Computed values

According to r2SCAN meta-GGA, ZnCo$_{8}$Ti$_{3}$Si$_{4}$ in Pm$\bar{3}$m, No. 221 has a net magnetic moment μ of 0.4 μB/atom.

At the r2SCAN meta-GGA level, Mg$_{2}$Cu$_{2}$O$_{3}$ in Pm, No. 6 shows a net magnetic moment μ of 0.0 μB/atom.

At the rev-vdW-DF2 level, ClF in P2$_{1}$/c, No. 14 shows a net magnetic moment μ of 0.0 μB/atom.

According to r2SCAN meta-GGA, K3OsNb2O6(BO3)2 in Ima2 has a net magnetic moment μ of 0.0 μB/atom.

According to r2SCAN meta-GGA, TeO$_{3}$ in Im$\bar{3}$, No. 204 has a net magnetic moment μ of 0.0 μB/atom.

At the r2SCAN+rVV10 level, Ag3PO4 in P-43n shows a net magnetic moment μ of 0.0 μB/atom.

At the r2SCAN meta-GGA level, Mo$_{3}$V$_{2}$Ti$_{3}$C$_{8}$ in P6$_{3}$/mmc, No. 194 shows a net magnetic moment μ of 0.0 μB/atom.

According to r2SCAN meta-GGA, monoclinic NbLaO$_{4}$ has a net magnetic moment μ of 0.0 μB/atom.

At the DFT (PBEsol) level, SnHf in P2$_{1}$3, No. 198 shows a net magnetic moment μ of 0.0 μB/atom.

At the r2SCAN+rVV10 level, ZnGaSi2P4 in P21/m shows a net magnetic moment μ of 0.0 μB/atom.

At the r2SCAN meta-GGA level, CoPd2Au6Cd9 in C2/m shows a net magnetic moment μ of 0.0 μB/atom.

At the r2SCAN meta-GGA level, Mo2SiO5 in R-3 shows a net magnetic moment μ of 0.0 μB/atom.

At the r2SCAN meta-GGA level, Al$_{2}$Fe$_{2}$TbB in P4/mmm, No. 123 (remark: 4f moments left out) shows a net magnetic moment μ of 0.0 μB/atom.

At the r2SCAN+rVV10 level, VCu$_{3}$S$_{3}$ in R3c, No. 161 shows a net magnetic moment μ of 0.3 μB/atom.

At the r2SCAN+rVV10 level, RuBiO$_{5}$ in C2/c, No. 15 (remark: the magnetic order is undecided) shows a net magnetic moment μ of 0.0 μB/atom.

At the r2SCAN meta-GGA level, WVCoN$_{4}$ in P3m1, No. 156 shows a net magnetic moment μ of 0.0 μB/atom.